DFT results

| formula | symmetry | theory | result |
|---|---|---|---|
| cubic ordered Ti3In0.5Ga0.5 | Pm-3, #200 | r2SCAN meta-GGA | Ti 3d contribution to N(E_F) in states per eV per Ti atom 1.23; In 5s contribution to N(E_F) in states per eV per In atom 0.017; In 5p contribution to N(E_F) in states per eV per In atom 0.30; Ga 4s contribution to N(E_F) in states per eV per Ga atom 0.018; Ga 4p contribution to N(E_F) in states per eV per Ga atom 0.28 |
| tetragonal Ti2MoSn | P4/mmm, #123 | r2SCAN meta-GGA | Ti 3d contribution to N(E_F) in states per eV per Ti atom 0.85; Mo 4d contribution to N(E_F) in states per eV per Mo atom 0.28; Sn 5s contribution to N(E_F) in states per eV per Sn atom 0.008; Sn 5p contribution to N(E_F) in states per eV per Sn atom 0.12 |
| orthorhombic VCo2Pt2 | Cmcm, #63 | r2SCAN meta-GGA | V 3d contribution to N(E_F) in states per eV per V atom 1.06; Co 3d contribution to N(E_F) in states per eV per Co atom 0.62; Pt 5d contribution to N(E_F) in states per eV per Pt atom 0.24 |
| tetragonal YZr4Zn5 | P4/mmm, #123 | r2SCAN meta-GGA | Y 4d contribution to N(E_F) in states per eV per Y atom 1.03; Zr 4d contribution to N(E_F) in states per eV per Zr atom 0.61; Zn 3d contribution to N(E_F) in states per eV per Zn atom 0.010 |
| orthorhombic Ni8Ge2As | Immm, #71 | r2SCAN meta-GGA | Ni 3d contribution to N(E_F) in states per eV per Ni atom 0.54; Ge 4s contribution to N(E_F) in states per eV per Ge atom 0.037; Ge 4p contribution to N(E_F) in states per eV per Ge atom 0.19; As 4s contribution to N(E_F) in states per eV per As atom 0.032; As 4p contribution to N(E_F) in states per eV per As atom 0.40 |
| Y6SiSe5 | C2/m | r2SCAN meta-GGA | Y 4d contribution to N(E_F) in states per eV per Y atom 0.67; Si 3p contribution to N(E_F) in states per eV per Si atom 0.073; Se 4p contribution to N(E_F) in states per eV per Se atom 0.067 |
| monoclinic RuSb4 | C2/c, #15 | r2SCAN+rVV10 | Ru 4d contribution to N(E_F) in states per eV per Ru atom 0.063; Sb 5s contribution to N(E_F) in states per eV per Sb atom 0.006; Sb 5p contribution to N(E_F) in states per eV per Sb atom 0.018 |
| tetragonal La2IrPdAs2O2 | P-4m2, #115 | r2SCAN meta-GGA | La 5d contribution to N(E_F) in states per eV per La atom 0.18; La 4f contribution to N(E_F) in states per eV per La atom 0.056; Ir 5d contribution to N(E_F) in states per eV per Ir atom 1.15; Pd 4d contribution to N(E_F) in states per eV per Pd atom 0.52; As 4s contribution to N(E_F) in states per eV per As atom 0.010; As 4p contribution to N(E_F) in states per eV per As atom 0.53 |